Computed values

Compound, Space group, Theory, Result
rhombohedral Ba4ScIr3O12, "R-3m, rhombohedral", r²SCAN, bulk modulus 127 GPa
monoclinic YB12H12, "C2/c, monoclinic", HSE, theoretical band gap 1.60 eV
monoclinic Rb4PuO4, "C2/m, monoclinic", r2SCAN+rVV10, theoretical band gap 0.00 eV
orthorhombic ordered ScGa2.5Al0.5, "Pbam, orthorhombic", r²SCAN, reflectance (450 nm) 70 %; reflectance (550 nm) 70 %; reflectance (633 nm) 65 %; reflectance (650 nm) 65 %